DFT results

| Compound | Space group | Functional | Remark | Heat of formation [eV/atom] |
|---|---|---|---|---|
| Mg6Bi2N | Fm-3m | WC | - | -0.42 |
| Pd2InSn | P4/mmm | WC | - | -0.47 |
| Hg3Cd2Se5 | R3m | PBEsol | - | -0.35 |
| AlVO4 | Cmcm | r²SCAN+rVV10 | - | -2.88 |
| Sn2Au4SbBi | I4/mmm | PBEsol | - | -0.08 |
| Fr4ZnAsP | R3m | SCAN | doubtful: it includes the strain energy of another functional's geometry | -0.47 |
| Nb3Ni2 | I4/mmm | LDA | doubtful: it includes the strain energy of another functional's geometry | -0.11 |
| Ta3NbN4 | Pmm2 | HSE06 | doubtful: it includes the strain energy of another functional's geometry | -1.29 |